Calculated properties

Task: estimate the r²SCAN+rVV10 result for the fluorite-structured PbF2 (111)/Pd (111) interface.
Answer: spacing 2.29 Å

Q: What does r²SCAN+rVV10 give for the wurtzite-structured BeO (11−20)/Pd (111) interface?
A: The spacing is 2.23 Å.

Task: estimate the r²SCAN+rVV10 result for the rock salt-structured SrO (001)/Pd (001) interface.
Answer: spacing 2.51 Å

Task: estimate the r²SCAN+rVV10 result for Ru(0001) on CaTiO3(100) (orthorhombic perovskite structure).
Answer: spacing 1.64 Å

Task: estimate the r²SCAN+rVV10 result for Na(110) on LaScO3(001) (orthorhombic perovskite structure).
Answer: spacing 2.09 Å

Q: What does r²SCAN+rVV10 give for the fluorite-structured CeO2 (110)/Nb (110) interface?
A: The spacing is 1.31 Å.

Task: estimate the r²SCAN+rVV10 result for the fluorite-structured CaF2 (111)/TiN (001) interface.
Answer: spacing 2.13 Å

Q: What does r²SCAN+rVV10 give for the HfO2 (110) (polar orthorhombic hafnia type)/Cd (0001) interface?
A: The spacing is 2.56 Å.